compound  space group  case  theory  remark  result
InGaZnO₄  P2/m  migration of the magnesium interstitial, with its cations ordered, path: the lowest for long-range travel along one line, charge +2  DFT-r2SCAN  not checked against measurements  barrier height for migration 0.99 eV; pressure derivative of the migration barrier, dE_m/dP -1.1 Å³; strain derivative of the migration barrier for biaxial strain in the (001) plane (tensile positive) -60 meV/%; dE_m/dε (uniaxial stress ∥ [100], tensile ε > 0) -52 meV/%
bis(1-dimethylamino-2-methyl-2-propoxo)nickel adsorbed on α-cristobalite SiO2(101) with 4.9 single silanols per nm²  -  coverage 0.61 per nm², intact  HSE06-D3//r2SCAN+rVV10  the same calculation in r2SCAN+rVV10 missed its lab check  energy of adsorption, negative when adsorption is favorable -1.87 eV